Simulation summary

compound	space group	case	functional	volume [Å³ per atom]
Al8As3Sb5	R3m	R3m order with 25% unlike pairs	MACE-MPA-0 (machine-learned potential)	27.3
La8Cu2Ag	C2/m	biaxial ε∥ = -0.8%, (010) plane	DFT-PBEsol	28.5
RaPdCl6	R-3m	-	r2SCANh	26.4
Fe7Co	Pmmm	-	MACE-MPA-0 (machine-learned potential)	11.8
Cs2SeCl2Br4	I4/mmm	-	DFT-PBEsol	32.6
Mg3Pb4S7	R-3m	at p = 1.5 GPa	DFT-PBEsol	21.6
Ti2Si2MoC5	P3m1	-	DFT-PBEsol	11.8
Mn2C	P6_3/mmc	-	DFT-PBEsol	8.6